Calculated properties

[r2SCAN meta-GGA] orthorhombic La3CuZn2 (Cmmm, No. 65): formation enthalpy = -0.25 eV atom⁻¹
[r2SCAN+U] orthorhombic BiMg30NiO32 (Pmmm, No. 47): formation enthalpy = -2.85 eV atom⁻¹
[r2SCAN meta-GGA] orthorhombic WNiB (Pnma, No. 62): formation enthalpy = -0.37 eV atom⁻¹
[r2SCAN meta-GGA] orthorhombic Pd3As2 (Ibam, No. 72): formation enthalpy = -0.35 eV atom⁻¹